Computed values

formula, space group, functional, result
alpha-diplatinum silicide, -, PBEsol, in-plane ρλ product 17.41 10⁻¹⁶ Ω m²; ρ0 × λ (∥ c) 6.255 10⁻¹⁶ Ω m²
Hf2TiC3, #164, r2SCAN, "in-plane ρλ product 26.60 10⁻¹⁶ Ω m²; ρ0 × λ (∥ c) 24.87 10⁻¹⁶ Ω m²; Poisson's ratio from the Hill-averaged bulk and shear moduli 0.195; speed of sound (longitudinal, polycrystalline) 6.928 km s⁻¹; polycrystalline transverse sound velocity 4.264 km s⁻¹; Debye temperature ΘD from the average sound velocity 616.6 K"